DFT results

formula; case; method; remark; Co 2p3/2 BE (vs. EF, one-point calibration to experiment) [eV]
Co(0001) (clean surface); "surface Co atom (bonded to 9 Co, and to W of the adsorbate; 0.1 Å below the adsorbate-free surface's top heavy atom) beside intact adsorbed WCl5, surface concentration Γ = 1.19 nm⁻²"; RPBE ΔSCF on r²SCAN+rVV10 geometries; "its lab check passed, but had no case like this; its calibration, in a metal, may not carry over; about the mean of a spin-split line"; 778.30
bare CoSi2(111), ending in a Si-Co-Si trilayer; "surface Co atom (bonded to 7 Si, and to I of the adsorbate; 0.5 Å below the adsorbate-free surface's top heavy atom; one of 2 alike) beside intact adsorbed TiI4, coverage 0.91 per nm²"; r²SCAN ΔSCF on r²SCAN+rVV10 geometries; "its lab check passed, but had no case like this; partly dissociated, with a bond stretched by over 18%; its calibration, in a metal, may not carry over; at best metastable, as a reacted form is lower"; 778.33